Calculated properties

Calculations on the band of the O-H stretch of weakly hydrogen-bonded OH bonded to Si (the lower in wavenumber of 2 such; one mode per cell) at the reacting site before the step O-SiMe3* + AlMe2(OiPr) → O-AlMe(OiPr)* + SiMe4 (earlier: SiMe3(NMe2) binds at O-H and loses NMe2 as HNMe2) on SiO2(101) (α-cristobalite, 4.9 single silanols/nm²) (cell area 1.6 nm²) with GGA-PBEsol (remark: such values missed their lab check in r2SCAN+rVV10) yield a harmonic frequency of 3491 1/cm.